Simulation summary

crystal  symmetry  case  functional  remark  electron affinity [eV]  observed
SnGeSeTe  R3m  (11-20) surface, 8.3 Å film  LDA  -  4.28  -
lead selenide  -  (001)-oriented film, about 9 Å thick, with Mg for the outermost Pb  SCAN  -  4.37  -
(0001)-oriented beta-silicon nitride surface  -  7.3 Å film  PBE  -  3.88  Si3N4 (amorphous): electron affinity 2.1 eV
InAlP2  P-4m2  (100) surface, 10.0 Å film  HSE06@PBE  -  4.12  -
(10-10)-oriented wurtzite beryllium oxide surface  -  7.0 Å film  HSE06@PBE  -  1.15  BeO (P63mc): electron affinity 1.5 eV
(100)-oriented AgO4I surface  I-42m  10.4 Å film  PBE+D3  -  6.03  -
(0001)-oriented lithium bismuthide surface  P6_3/mmc  8.5 Å film  PBE+D3(BJ)  -  2.16  -
InGaSe2  -  2D sheet  PBE+D3(BJ)  -  3.97  -
Ge2AsP  -  2D sheet  HSE03  -  3.75  -
(11-20)-oriented BaAgAs surface  P6_3/mmc  9.1 Å film  PBEsol  -  2.96  -
ZnSiN2  P3m1  (11-20) surface, 6.1 Å film  PBEsol  -  4.12  -
tetradymite-type Sb2SeTe2  R-3m  2D sheet, 3 layers  RPBE+D3(BJ)  -  4.30  -
cadmium chloride  R-3m  2D sheet, 3 layers  r²SCAN+D3(BJ)  -  3.99  -
(11-20)-oriented Ga2BAs3 surface  P3m1  7.7 Å film  PBEsol  -  4.25  -
(001)-oriented CuZn2As2O8 surface  P-1  6.3 Å film  PBEsol0  -  4.87  -
(11-20)-oriented SnGe3 surface  P3m1  8.3 Å film, hydrogen-capped  PBEsol  -  3.52  -
SnGeSe2  Pmc2_1  2D sheet, 2 layers  PBE  doubtful  3.96  -
Pt4SeS7  -  2D sheet  HSE06@PBE  doubtful  4.41  -
W2Se3Te  Pmn2_1  2D sheet, 2 layers  HSE06@PBE  doubtful  3.03  -
NaLiNb2Br12  Pc  2D sheet, 2 layers  HSE06@PBE  doubtful  4.58  -
(11-20)-oriented MgCdTe2 surface  P3m1  4.6 Å film  HSE06@PBE  -  2.93  -
(100)-oriented ThSbTe surface  P4/nmm  8.8 Å film  PBEsol  -  3.95  -
BiSb3Te6  -  sheet  PBEsol  -  4.34  -
CaBe2As2  P-3m1  (11-20) surface, 9.5 Å film  LDA  -  3.26  -
beta-GaS  P63/mmc  sheet, 4 layers  HSE06@PBE  -  3.74  -
(11-20)-oriented TaSiC2 surface  P3m1  8.0 Å film  PBEsol  -  4.19  -
(11-20)-oriented PbSnSTe surface  R3m  6.6 Å film  PBE  -  3.98  -
antimony selenide  Pnma  2D sheet, 2 layers  HSE06@PBE  -  4.03  Sb2Se3 (Pnma): electron affinity 4.15 eV
(110)-oriented β-silicon carbide surface  -  12.4 Å film, hydrogen-capped  PBE  -  3.25  -
(11-20)-oriented In4AlN2Sb3 surface  R3m  8.3 Å film  r²SCAN+D3(BJ)-ATM  -  4.50  -
(100)-oriented La4N2S3 surface  Pnnm  6.8 Å film  PBE  doubtful: the cells may differ in a second way, such as a distortion that only some of them made, so their differences needn't come from the stated change  3.19  -
(110)-oriented lithium metaborate surface  I-42d  8.9 Å film  HSE06@PBE  -  0.81  -